First-principles data

Task: estimate the r²SCAN result for an O atom (bonded to 1 In, 1 Ga and 2 Zn; 2.56 Å from the defect) at an O vacancy (charge +2; the missing O was bonded to 2 Ga and 2 Zn; nearest metals Zn at 1.8 Å, Zn at 2.5 Å, Ga at 2.5 Å, Ga at 2.6 Å and Zn at 3.5 Å) in low-density amorphous InGaZnO4 (5.24 g/cm³) (remark: such values missed their lab check; a learned potential made the glass; includes a lasting rearrangement of the glass).
Answer: quadrupole coupling C_Q of ¹⁷O 3.27 MHz and field-gradient asymmetry η 0.59